Calculated properties

bare tetragonal SrTiO3(001), SrO-ended, ordered monolayer of the carboxylic acid C11H5F17O2 (R-COOH → RCOO* + H*, R = 1H,1H,2H,2H-perfluorodecyl, H* on a surface anion), packing density 3.3 molecules/nm², 1 per supercell
functional: rev-vdW-DF2
remark: this kind of calculation missed its lab check; such tilts were far too large
tilt of the tails from the surface normal: 40 degrees

F/AlN(0001) at θ = 0.75 F per surface Al, surface Al atom (bonded to 3 N, and to O of the adsorbate; 1.8 Å below the adsorbate-free surface's top heavy atom; Al-N 1.88 to 1.89 Å, Al-adsorbate O 1.77 Å) beside intact adsorbed acetylacetone (enol), θ = 1.00 nm⁻²
functional: PBEsol ΔSCF on r2SCAN+rVV10 geometries
remark: its lab check passed, but had no case like this; the slab has an unscreened polarization field; the slab's own field lowers the top's lines by roughly 0.55 eV against the substrate's; its calibration, in a metal, may not carry over; a bond of the surface opens
core-level Al 2p3/2 binding energy (from the vacuum level of the adsorbate-free surface, calibrated to one measured line): 79.87 eV

a-InGaZnO (In:Ga:Zn = 5:1:6), O atom (bonded to 3 In and 1 Zn at 2.03 to 2.20 Å), pristine structure from quench run 5
functional: r2SCAN with semicore states
remark: such values missed their lab check; a learned potential made the glass
quadrupole coupling C_Q of ¹⁷O: 1.79 MHz

Ti replacing Al in the Mo(110) / a-Al<sub>2</sub>O<sub>3</sub> / Mo(110) stack with 6.2 O atoms per nm² in excess, in a-Al<sub>2</sub>O<sub>3</sub>, 9.4 Å from the outermost atomic plane of the electrode at interface 2, coordinated by 4 O, 8.9×10¹³ cm⁻²
functional: HSE06
remark: one site in one model; a hybrid's energy for a metal is a doubtful reference; not checked against measurements
formation energy at the electrode's Fermi level (against hcp Ti and fcc Al): 0.66 eV

the gas-phase silylation WOF4 + SiH2Cl2 → WO(SiHCl2)F3 + HF
functional: transition-state theory with Eckart tunneling on CCSD(T)//ωB97X-D3(BJ) (ωB97X-V for some structures)
remark: not checked against measurements; its basis overbinds saddles with such heavy atoms, so the barrier is probably too low
log10 of the rate constant in cm³ molecule⁻¹ s⁻¹ (100 °C, high-pressure limit): -42.7
log10 of the rate constant in cm³ molecule⁻¹ s⁻¹ (200 °C, high-pressure limit): -36.7
log10 of the rate constant in cm³ molecule⁻¹ s⁻¹ (300 °C, high-pressure limit): -32.8
log10 of the rate constant in cm³ molecule⁻¹ s⁻¹ (400 °C, high-pressure limit): -30.0

prereaction complex for gas-phase formation of Ta(NH<sub>2</sub>)<sub>3</sub>Br<sub>2</sub> and HBr from Ta(NH<sub>2</sub>)<sub>2</sub>Br<sub>3</sub> and NH<sub>3</sub> by protonolysis, total electron spin 0
functional: PBE0-D3(BJ)//ωB97X-D3(BJ)
remark: not checked against measurements
enthalpy at 298 K relative to the separated reactants: -103.5 kJ/mol

diamond cubic silicon, N-Au pair (N<sub>Si</sub>–Au<sub>Si</sub>), total magnetization (μB): 2 for q = 0, 1 for q = -1
functional: HSE06
remark: the spin is unsure; such values missed their lab check
emission width at 0 K (electron capture at charge 0): 0.10 eV
emission width at 0 K (hole capture at charge -1): 0.12 eV

OH-terminated amorphous Al<sub>2</sub>O<sub>3</sub> (7.2 OH nm⁻²), N atom (bonded to 2 C and W; accepting an H bond from O) of intact adsorbed W(NtBu)2(NMe2)2, θ = 0.45 nm⁻²
functional: r2SCAN+rVV10
remark: one small patch, and a learned potential made the glass; the surface is metastable, as it has a lower form; at best metastable, as a reacted form is lower
bond length N-C: 1.46 Å
bond length N-W: 2.02 Å
hydrogen-bond length from H to its acceptor (accepted from O): 2.13 Å
height above the adsorbate-free surface's top heavy atom: 0.7 Å

a single Pd adatom at an A step (with a square microfacet) of Re(0001)
functional: PBEsol
remark: the same calculation in r2SCAN+rVV10 missed its lab check on metal adatoms
adsorption energy at the step's foot, from the free atom (negative if bound): -5.512 eV

EtOH adsorbed on fluorinated bixbyite In2O3(111), with 10.1 F per nm², molecular adsorption, coverage 0.56 nm⁻²
functional: r2SCAN+rVV10
remark: one of several forms of this termination; a bond of the surface opens
deformation energy of the surface: 0.50 eV
deformation energy of the adsorbate: 0.11 eV
interaction energy of the deformed adsorbate and surface: -2.16 eV
nonlocal dispersion term of the adsorption energy: -0.29 eV

reaction CO* → C* + O* on Al-terminated γ-TiAl(110) precovered with 17.5 Al per nm², surface cell area 1.37 nm²
functional: RPBE//rev-vdW-DF2
activation barrier from the adsorbed reactant: 0.12 eV
reverse activation barrier from the separately adsorbed products: 1.82 eV
energy of the transition state relative to the gas-phase reactant: 0.21 eV
energy of the transition state less that on the clean surface, both relative to the gas: 0.60 eV

an N vacancy with added H near the interface of Si3N4 on the polar faces of GaN, 3.9 Å into the GaN from interface 1, the Ga face, (0001), of GaN against Si3N4
functional: r2SCAN
remark: one site in one model; one charge is only metastable; the same calculation in HSE06 missed its lab check
transition level above valence band of GaN (0/-1): 3.06 eV

AbbA BccB bilayer of GaSe-type Ga<sub>2</sub>SSe with an S/S interface, atomic planes Se-Ga-Ga-S-S-Ga-Ga-Se from the bottom, stacking listed bottom to top, anions in uppercase
functional: HSE06 on r2SCAN+rVV10 geometries
remark: not checked against measurements
calculated band gap: 2.7 eV

α-cristobalite SiO<sub>2</sub>(101) surface with 4.9 single silanol groups/nm², reaction O-Ti(OEt)3* + H2O → O-Ti(OH)(OEt)2* + EtOH (co-reactant's ligand exchange; following O-H* + Ti(OEt)4 → O-Ti(OEt)3* + EtOH; the grafted Ti is bonded to one O of the surface), 1.63 nm² supercell
functional: r2SCAN+rVV10
zero-point correction to the activation barrier (from the adsorbed state): -0.10 eV
zero-point correction to the transition-state energy (relative to the separated reactants): 0.03 eV
zero-point correction to the adsorption energy before reaction: 0.13 eV
zero-point correction to the reaction energy (from the separated reactants to the separated products): 0.06 eV

WC-type tantalum nitride, vacancy-assisted diffusion of substitutional vanadium on Ta sites, path: the lowest for long-range travel within one plane
functional: r2SCAN
remark: not checked against measurements
migration barrier: 3.40 eV
migration volume (positive if pressure raises the barrier): 3.3 Å³
slope of the migration barrier with tensile biaxial strain in the (001) plane: -175 meV/%
slope of the migration barrier with tensile strain under uniaxial stress along [100] (minimum over orientations): -118 meV/%
slope of the migration barrier with tensile strain under uniaxial stress along [100] (maximum over orientations): 50 meV/%

reaction Pt(CH3)(cod)* → Pt(cod)* + CH3* on Pt(111), cod: 1,5-cyclooctadiene
functional: rev-vdW-DF2
remark: this method missed its lab check
activation barrier from the adsorbed reactant: 0.45 eV

cubic indium phosphide in F-43m, cubic, vacancy-N pair (Va<sub>P</sub>–N<sub>P</sub>), charge 0, spin 1/2, about C1 symmetry, nucleus: In with 1 N at 2.23 Å and 3 P at 2.58 to 2.59 Å, 3.72 Å from the atom with the most spin
functional: DD-PBE0 on HSE06 geometries
remark: this charge is never the stable one; the isotropic part lacks core polarization
isotropic ¹¹⁵In hyperfine coupling a: 207 MHz
axial ¹¹⁵In hyperfine coupling b (A∥ = a + 2b): 8.51 MHz

polar orthorhombic (Pca21) Hf<sub>0.5</sub>Zr<sub>0.5</sub>O<sub>2</sub> with Ta on 12.5% of the cation sites and N on 6.25% of the anion sites, zero stress, single Hf<sub>14</sub>Zr<sub>14</sub>Ta<sub>4</sub>O<sub>60</sub>N<sub>4</sub> SQS, homogeneous polarization switching via the tetragonal phase
functional: r2SCAN+rVV10
remark: the tetragonal structure is distorted
volume per cation site (at the transition state): 33.61 Å³
calculated band gap (at the transition state): 3.6 eV

single W adatom on a bilayer of Ag adopting the in-plane lattice of W(110)
functional: transition-state theory on r2SCAN+rVV10
remark: not checked against measurements; a lower site may have been missed; the adatom is metastable, as it's lower once it enters or rearranges the surface; a lower route may have been missed; the added element's arrangement is assumed
rate per path of hopping in the easiest direction (25 °C): 4.6e+06 s⁻¹
rate per path of hopping in the easiest direction (100 °C): 6.2e+07 s⁻¹
rate per path of hopping in the easiest direction (250 °C): 1.2e+09 s⁻¹
rate per path of hopping in the easiest direction (400 °C): 6.2e+09 s⁻¹

bare monoclinic ZrO2(-111), surface Zr atom (bonded to 6 O, and to Cl of the adsorbate; 1.4 Å below the adsorbate-free surface's top heavy atom) beside intact adsorbed SiH2Cl2, coverage 0.75 per nm²
functional: PBEsol ΔSCF on r2SCAN+rVV10 geometries
remark: its lab check passed, but had no case like this; its calibration, in a metal, may not carry over; at best metastable, as a reacted form is lower; less sure for a transition metal in a compound
core-level Zr 3d5/2 binding energy (from the vacuum level of the adsorbate-free surface, calibrated to one measured line): 186.51 eV

wet-etch step in which HF in water breaks the In-As bond of the InAs cluster model In(OH)<sub>2</sub>(H<sub>2</sub>O)-AsH<sub>2</sub>, explicit solvation by 3 further H2O, 1 mol dm⁻³ etchant, mechanism in which the metal first coordinates the new ligand
functional: ωB97M-V/SMD//B3LYP-D4
remark: this method missed its lab check; in ωB97M-V/SMD it lies below a neighboring minimum, so is no barrier from that side; includes the metal's uptake of water; the metal may hold too few waters
Gibbs energy of the third transition state relative to the separated reactants (In-As breaks, 25 °C): 13.6 kJ/mol

gas-phase protolysis Pt(CH3)3Cp + HI → Pt(CH3)2CpI + CH4
functional: ωB97X-D3(BJ)
transition-state entropy at 298 K and 1 bar (relative to the separated reactants, singlet path, step 2 of 2): -153.6 J/(mol K)
zero-point contribution to the transition-state enthalpy (relative to the separated reactants, singlet path, step 2 of 2): 14.8 kJ/mol

Al3Sc in Pm-3m, Re migration by the vacancy mechanism, on Al's site, paired with a vacancy of Al
functional: RPBE on r2SCAN geometries
remark: not checked against measurements
solute-vacancy binding energy (positive if they attract): 0.12 eV

Nb (niobium) in Im-3m, cubic, Na in solid solution
functional: optB86b-vdW on r2SCAN geometries
remark: the same calculation in r2SCAN missed its lab check on differences between solutes
equilibrium activation energy of diffusion by vacancies, from its most stable site: 2.97 eV

gas-phase oxidative addition CuCp + HCl → CuHCpCl
functional: r2SCAN-D4 on a saddle from the learned potential OrbMol-v2
remark: not checked against measurements; DFT didn't confirm this saddle
transition-state electronic energy relative to the separated reactants (singlet path): -98.8 kJ/mol

amorphous oxide of In and Zn in the atomic ratio 1:5, O atom (bonded to 1 In and 3 Zn at 1.95 to 2.13 Å), pristine structure from quench run 3
functional: r2SCAN with semicore states
remark: such values missed their lab check; a learned potential made the glass; the sign means little, as η is near 1
quadrupole coupling C_Q of ¹⁷O: 2.98 MHz

amorphous In-Ga-Zn oxide (In:Ga:Zn = 2:1:1), O atom (neighbours In at 2.00 Å (which has 5 O), In at 2.05 Å (5 O), In at 2.11 Å (6 O)), defect-free, quenched sample 5, 1 eV broadening, energy scale calibrated to ZnO's measured peak
functional: r2SCAN with a full core hole
remark: not checked against measurements; a learned potential made the glass
peak cross-section of the O K-edge absorption (1st of 2 peaks): 0.92 Mb
peak cross-section of the O K-edge absorption (2nd of 2 peaks): 0.86 Mb

amorphous oxide of Ga and Zn in the atomic ratio 2:1, Ga atom (bonded to 5 O; 3.48 Å from the defect) at interstitial H (charge -1; as H on metal; nearest metals Zn at 1.6 Å, Zn at 1.7 Å, Zn at 2.8 Å, Ga at 3.0 Å and Zn at 3.1 Å)
functional: r2SCAN
remark: such values missed their lab check; a learned potential made the glass; usually not the lowest form at this charge
quadrupole coupling C_Q of ⁷¹Ga: -26.0 MHz
field-gradient asymmetry η: 0.38

baddeleyite-type hafnium oxide, Cu-Ba pair (Cu<sub>i</sub>–Ba<sub>Hf</sub>), charge 0, spin 1/2, about C1 symmetry, nucleus: Cu with 4 O at 1.90 to 1.93 Å and 2 Hf at 2.55 to 2.56 Å, part of the defect and with the most spin
functional: HSE06
remark: transition-metal guests' couplings missed their lab check; much of the isotropic part may be the PAW potential's error; the orbital term is left out, and may be large
principal ⁶³Cu hyperfine value (smallest in size): -123 MHz
principal ⁶³Cu hyperfine value (middle in size): -127 MHz
principal ⁶³Cu hyperfine value (largest in size): -889 MHz
core-polarization part of the isotropic ⁶³Cu hyperfine coupling: -190 MHz

an O vacancy near the interface of orthorhombic HfO2(100) on amorphous Al2O3, 0.1 Å into the amorphous Al2O3 from interface 2, at a site bonded to 2 Al + 2 Hf
functional: HSE06
remark: one site in one model; a metastable level; this method missed its lab check; includes rebonding
vertical level above valence band of orthorhombic HfO2 (charge +1 to 0): 5.61 eV
relaxation energy after the vertical transition (charge +1 to 0): 1.52 eV
vertical level above valence band of orthorhombic HfO2 (charge 0 to +1): 2.28 eV
relaxation energy after the vertical transition (charge 0 to +1): 1.80 eV
mass-weighted displacement ΔQ between the charge states (+1/0): 5.8 amu^½ Å

Fe GB diffusion in fcc Al (along the Σ7 (321)[-111] symmetric tilt GB)
functional: PBEsol
remark: the same calculation in r2SCAN missed its lab check
activation energy including any defect formation (along [-111]): 1.38 eV
activation energy including any defect formation (along [1-45]): 1.38 eV

diamond (111) slab with every top-layer C capped by a single H, band of the antisymmetric N-C stretch of CH3 bonded to N (mixed with the rock of CH3 bonded to N; 3 modes per cell) at the reacting site after the step C-H* + Hf(NMe2)4 → C-Hf(NMe2)3* + HNMe2, cell area 0.9 nm²
functional: r2SCAN+rVV10
remark: the product may have lower forms
mean length of the stretching bonds: 1.450 Å
Cartesian force constant between the bond's two atoms (along the bond): 20.0 eV/Å²
share of the named motion in the band: 77 %